First-principles data

Crystal  Space group  System  Theory  Remark  Result
amorphous SiO2 with 4.1 OH per nm²  -  reaction O-H* + O-Sn(OMe)3* → (O)2Sn(OMe)2* + MeOH (later ligand exchange; following O-H* + Sn(OMe)4 → O-Sn(OMe)3* + MeOH; the grafted Sn is bonded to one O and one OH of the surface), 1.45 nm² cell  r2SCAN+rVV10  not checked against measurements; one patch of a glass that a learned potential made  energy of the separated products relative to the initial state 0.82 eV; E_rxn to the separated products, at the best site found 0.67 eV; reaction energy excluding product desorption -0.11 eV; desorption energy of the gas-phase product 0.92 eV
polar orthorhombic hafnium oxide  #29  La(Hf)-N(O) pair, most stable configuration of each charge state  DFT-r2SCAN  the supercell may bias an open shell's anisotropy; not checked against measurements  lowest principal value of the force dipole tensor at defect charge q = +1, Fermi level at the top of the valence band (positive when it dilates the crystal) 17.0 eV; P2 (principal elastic dipole components ordered P1 ≤ P2 ≤ P3, positive = expansive), q = +1, EF = E_VBM 22.3 eV; maximum eigenvalue of the elastic dipole tensor Pij for q = +1 and EF = E_VBM (positive = expansive) 25.8 eV